Computed values

YScTi₄Co₂ (Pm), at 5 GPa by GGA-PBEsol => volume 16.3 Å³/atom
Al₄GeSb₂Se (I-42m) by r²SCAN => bulk modulus 58 GPa
Cu4ZnHgSn2Se6Te2 (Cm), +3% uniaxial strain along [010], other dimensions held by HSE => calculated band gap 0.37 eV
HfNbMo₂N₄ (P-3m1), P-3m1 order with 33% unlike pairs by GGA-PBEsol => density of states within about 0.4 eV of the Fermi level 0.489 states/eV per atom, energy relative to the P3m1 order -0.721 meV/atom
CaTiF5 (C2/c) by vdW-DF2 (remark: doubtful: it includes the strain energy of another functional's geometry) => formation energy -4.08 eV/atom
MgSn₄Se₅ (I4/m) by GGA-PBEsol => formation energy -0.58 eV/atom
PdIn (Pm-3m) by HSEsol => density of states within about 0.2 eV of the Fermi level 0.254 states/eV per atom, mean Fermi velocity 14.05 10⁵ m/s
Ba2PBr (R-3m) by HSE => calculated band gap 2.00 eV